{"formula": "SrO2", "sg": "C2/c", "xc": "r²SCAN", "calculated band gap [eV]": 3.46}
{"formula": "GaSbSe4", "sg": "P-42c", "case": "on the lattice of GaPSe4", "xc": "HSE06+D3", "mean distance to the nearest neighbour [Å]": 2.420, "mean distance from the Sb site to its 4 nearest neighbours [Å]": 2.475}
{"formula": "LaNiPdAs2 (lanthanum nickel palladium arsenide)", "sg": "I-4m2", "case": "+1% biaxial strain in the (110) plane", "xc": "rMS-RPBEl", "calculated band gap [eV]": 0.00}
{"formula": "orthorhombic PtSi", "sg": "Pnma", "xc": "HSE06", "density of states within about 0.4 eV of the Fermi level [states/eV per atom]": 0.203}
{"formula": "Mo5WH6 (molybdenum tungsten hydride)", "sg": "P-62m", "xc": "HSE06", "bulk modulus [GPa]": 297}
{"formula": "NbRuBi", "sg": "F-43m", "xc": "r²SCAN", "hole mass (harmonic mean over directions) [m_e]": 0.637}
{"formula": "TiHf2GeO8", "sg": "C222", "case": "on the lattice of Hf2SnGeO8", "xc": "G0W0+BSE", "binding energy of the lowest direct exciton [eV]": 0.899, "energy of the lowest bright exciton [eV]": 4.272, "refractive index at 589 nm with excitons": 2.149}
{"formula": "SrCaIr4Ge4 (strontium calcium iridium germanide)", "sg": "Cmmm", "case": "+1% biaxial strain in the (001) plane", "xc": "PBEsol", "volume [Å³ per atom]": 18.4}